According to PBE+U, the cesium potassium vanadium fluoride Cs2KVF7 (#127) has a volume per atom of 20.6 Å³/atom.

At the HSEsol level, the Hf-Au-Cu-Ga compound Hf4AuCu2Ga (#166) shows a calculated VBM–CBM gap of 0.00 eV.

According to PBEsol, Ti3HfNb2GeSi2 (#38) has a D(E) averaged from about 0.2 eV below to about 0.2 eV above E_F of 0.427 states/eV per atom.

According to HSE06, the yttrium scandium oxide YSc3O6 (#148) has an electron effective mass of 1.27 m0.

At the MACE-MPA-0 (machine-learned potential) level, KCuIn2Se4 (I-42m) (remark: without LO-TO splitting) shows a maximum zone-center phonon frequency (no LO-TO splitting) of 183 cm⁻¹.

According to PET-MAD-S 1.6 (machine-learned potential), Na2RbAsF6 (Fm-3m) has an E_f of -2.37 eV per atom.

At the PBEsol level, the Co-Pt-Ni compound CoPt2Ni8 (#12) (-1% biaxial strain in the (010) plane) shows a unit cell dimension a of 12.68 angstrom, a lattice parameter b of 3.625 angstrom, a cell parameter along the c axis of 5.607 angstrom, a calculated density of 12.32 g/cc, a mean nearest-neighbour (NN) spacing of 2.420 angstrom and a minimum first-shell coordination distance d_min of Co of 2.414 angstrom.

According to PBEsol, the barium copper oxide BaCu2O2 (#141) (+3% biaxial strain in the (001) plane) has an energy relative to the unstrained structure of 6.060 meV atom⁻¹.

According to PBEsol, NaAg2GeSi (#107) (on the lattice of SrAg2GeSi) has a calculated VBM–CBM gap of 0.00 eV.

At the PET-OMAD-S (machine-learned potential) level, Rh3ReAs4 (Pm) (+1% biaxial strain in the (001) plane) shows a volume per atom of 15.5 Å³/atom.

According to r2SCAN, Sc4Sb2GeP (P-3m1) has an E_f of -1.15 eV per atom.

At the PET-MAD-S 1.6 (machine-learned potential) level, the Pd-Ag-Bi compound Pd5Ag2Bi (#139) shows a volume per atom of 16.7 Å³/atom.

According to PBEsol+SOC, the americium oxide AmO2 (#225) (+1.5% biaxial strain in the (001) plane) has a magnetic moment of 1.55 μB per atom.

At the PBEsol level, Pb4SnS4Te (I4mm) (+0.5% uniaxial strain along [100]) shows a calculated VBM–CBM gap of 0.33 eV.

At the MACE-MPA-0 (machine-learned potential) level, CaSeO3 (#14) shows a volume per atom of 15.1 Å³/atom.

At the r2SCAN level, the strontium aluminum oxide SrAl2O4 (#4) (-1% biaxial strain in the (010) plane) shows a distance from oxygen to the furthest atom in its first coordination sphere of 1.769 angstrom and an out-of-plane strain normal to (010) of 0.796 %.